Calculated properties

BiLaSn (151) surface (Cmcm) / r2SCAN / WF: 3.65 eV
ErNiGeSi2 (Cmmm), (131) surface, no spin / r2SCAN / WF: 4.08 eV
Ca2O4Ru (100) surface (P2_1/c) / r2SCAN / WF: 2.64 eV
Al2B2CoMn2 (111) surface (Cmmm) / r2SCAN / WF: 4.78 eV
AuCd3Sc4 (104) surface (P4/mmm) / r2SCAN / WF: 3.89 eV
AuNb (101) surface (P4/nmm) / r2SCAN / WF: 4.18 eV
Hf2BeSi (P21/m), (20-1) surface / r2SCAN / WF: 3.81 eV
MoO12W4 (310) surface (I4/mmm) / r2SCAN / WF: 4.84 eV
τ-AlMn (101) surface / r2SCAN / WF: 4.66 eV
fluorite-type PtAl2 (Fm-3m), (331) surface / r2SCAN / WF: 4.45 eV
CoFe6 (21-37) surface (R-3m) / r2SCAN / WF: 4.14 eV
B2LaRh3 (11-21) surface (P6/mmm) / r2SCAN / WF: 3.56 eV
Mn5Ni8Sn3 (R-3m), (11-20) surface / r2SCAN / WF: 4.50 eV
Ge2Pr3Si2 (100) surface (Immm) / r2SCAN / WF: 3.18 eV
Se3Y4Zn (100) surface (I4/mmm) / r2SCAN / WF: 3.14 eV
Ge3Te4 (01-18) surface (R-3m) / r²SCAN+rVV10 / WF: 4.61 eV
SeSiY2 (001) surface (I4_1/amd) / r²SCAN+rVV10 / WF: 3.88 eV
C14 TiZn2 (P63/mmc), (11-20) surface / PBEsol / WF: 4.53 eV
Pt7ScSi2 (116) surface (I4/mmm) / r2SCAN / WF: 5.16 eV
B2Nb3 (110) surface (P4/mbm) / r2SCAN / WF: 3.63 eV; vs expt.: B2Nb3 (P4/mbm): work function = 3.37 eV (298 K)
B2CoTa2 (031) surface (Immm) / r2SCAN / WF: 4.60 eV
Ir3Si2 (10-13) surface (P-3m1) / r2SCAN / WF: 5.06 eV
GdNi2P2 (103) surface (I4/mmm) / r2SCAN / WF: 3.86 eV
Heusler Co2FeGe (Fm-3m), (110) surface / r2SCAN / WF: 4.74 eV